First-principles data

With PET-OMat-S (machine-learned potential), we obtain for rhombohedral Al1 Ga1 N5 Sc3 (R3m, #160) an elastic tensor component C44 of 39.42 GPa, a ν (Hill average) of 0.322, a polycrystalline longitudinal sound velocity of 7.707 km/s, a polycrystalline transverse sound velocity of 3.951 km/s and a Debye temperature derived from elastic moduli of 556.5 K.
Calculations on Cd2I3Cl3 (C2) (+3% biaxial strain in the (001) plane) with sX-LDA yield a calculated direct gap Eg,dir of 3.163 eV.
Calculations on trigonal Ca1 F6 Li1 Y1 (P3, #143) with GGA-PBEsol yield a mass per unit volume of 4.080 g/cm^3, a mean nearest-neighbor separation of 2.176 Å, a unit-cell edge length a of 5.726 Å, a lattice constant c of 3.583 Å and a Li-site bond length averaged over the 6 nearest neighbours of 2.154 Å.
Calculations on GeSiN2O (Cc) (on the lattice of TiSiN2O) with SCAN0 yield a calculated direct gap Eg,dir of 5.568 eV.